First-principles data

Formula & Symmetry & Case & Theory & Remark & Result & expt. \\
\hline
cubic Rh$_3$B$_7$O$_{13}$Br & F$\bar{4}$3c & - & hybrid DFT (HSE06) & - & magnetic moment 0.0 μB per atom & - \\
FeHf2ZrN5 & Cmcm & - & DFT (r2SCAN) & - & formation energy -1.4 eV per atom & - \\
tetragonal TaAu$_2$ & I4/mmm & - & DFT (r2SCAN) & - & formation energy -0.1 eV per atom & - \\
wurtzite boron nitride & - & - & DFT (r2SCAN) & - & shear modulus 404.9 GPa; Young's modulus 903 GPa & BN (cubic (c-BN), F-43m): shear modulus 405 GPa; BN (hexagonal, P63/mmc): Young's modulus 33.9 GPa (ceramic, 296 K, hot-pressed, anisotropic, perpendicular direction) \\
tetragonal Zr$_5$Al$_3$C$_2$ & I4/mmm & - & DFT (r2SCAN) & - & density 5.32 g/cm³; energy above competing phases 205 meV/atom; cohesive energy 5.98 eV/atom; states at Fermi level 0.37 per eV per atom & - \\
Ca2MgMn2O2N2 & I4/mmm & (107) surface & DFT (r2SCAN) & perhaps lowered by a distortion & surface energy 0.9 J/m² & - \\
rhombohedral PtSi$_3$ & R$\bar{3}$m & - & DFT (r2SCAN) & - & density 6.43 g/cm³; energy above competing phases 66 meV/atom; cohesive energy 5.20 eV/atom; states at Fermi level 0.21 per eV per atom & - \\
Ni2O(OH)2 & R-3m & - & HSE06+D3 & - & magnetic moment 0.0 μB per atom & - \\